{"formula": "RuRh2Pd", "sg": "P4/mmm", "xc": "PBEsol", "single-crystal elastic constant C13 [GPa]": 193.1, "single-crystal elastic constant C33 [GPa]": 416.1, "single-crystal elastic constant C44 [GPa]": 161.7, "Drude plasma energy ħω_p averaged over directions [eV]": 7.372, "basal-plane Drude plasma energy ħω_p [eV]": 7.844, "c-axis Drude plasma frequency [eV]": 6.324}
{"formula": "Ba2Nb2O7", "sg": "C2/m", "case": "+3% uniaxial strain along [010]", "xc": "r2SCAN+D3(BJ)", "lowest ω_opt(Γ) (< 0 if imaginary) [cm^-1]": 53.62, "mean clamped-ion dielectric constant": 3.116, "orientationally averaged refractive index in the long-wavelength limit": 1.765}